{"compound": "RbNaRu3As3(001)", "space_group": "No. 99", "method": "r2SCAN+rVV10", "E_surf [J/m2]": 0.20}
{"compound": "BaBeS2(22-1)", "space_group": "No. 15", "method": "r2SCAN+rVV10", "E_surf [J/m2]": 0.52}
{"compound": "Ta4N5(001)", "space_group": "No. 87", "method": "r2SCAN+rVV10", "E_surf [J/m2]": 1.84}
{"compound": "ThNTe(001)", "space_group": "No. 129", "method": "r2SCAN+rVV10", "E_surf [J/m2]": 0.50}
{"compound": "PdPt4SnP", "space_group": "P4/mmm", "system": "(001) surface, another cut", "method": "r²SCAN", "E_surf [J/m2]": 1.39}
{"compound": "Ba3MgS3Cl2(010)", "space_group": "No. 62", "method": "r2SCAN+rVV10", "E_surf [J/m2]": 0.57}
{"compound": "L12 Pt3Pb", "space_group": "Pm-3m", "system": "(221) surface", "method": "GGA-PBE", "E_surf [J/m2]": 1.00}
{"compound": "ThScGe4(111)", "space_group": "No. 38", "method": "r²SCAN", "E_surf [J/m2]": 0.95}
{"compound": "CsPt4P3(100)", "space_group": "No. 123", "method": "r2SCAN+rVV10", "E_surf [J/m2]": 0.76}
{"compound": "BaIr2B2H(001)", "space_group": "No. 107", "system": "alternative termination", "method": "r²SCAN", "E_surf [J/m2]": 0.91}
{"compound": "SiO2 (silicon dioxide)", "space_group": "No. 12", "system": "(11-1) face", "method": "r2SCAN+rVV10", "remark": "may be polar", "E_surf [J/m2]": 1.63, "experiment": "SiO2 (amorphous): mean surface energy 0.26 J/m² (296 K, total surface energy (enthalpy), heat of solution)"}
{"compound": "LiYTe2(10-13)", "space_group": "No. 164", "method": "r2SCAN+rVV10", "E_surf [J/m2]": 0.51}
{"compound": "cubic Laves phase SrPd2(331)", "method": "r²SCAN", "E_surf [J/m2]": 1.07}
{"compound": "HfOs(100)", "space_group": "No. 221", "method": "r²SCAN", "E_surf [J/m2]": 3.02}
{"compound": "demicheleite-(Cl) (BiSCl)", "space_group": "Pnma", "system": "(100) surface", "method": "r2SCAN+rVV10", "E_surf [J/m2]": 0.24}
{"compound": "Pt3P2(21-31)", "space_group": "No. 166", "method": "r²SCAN", "E_surf [J/m2]": 0.72}